- a-Si₂N₂O, reaction Si-N + HBr → Si-Br + H-N of one molecule with one Si-N bond, at one 1.87 Å bond picked for a low product, with the attacked Si bonded to 1 O and 3 N, and the leaving N to 3 Si at angles of 89° and 153° to the bond, before the molecule comes: r2SCAN+rVV10 (remark: a learned potential made the glass) q_Bader(attacked Si) 3.10 e, Bader charge of the leaving nitrogen -2.27 e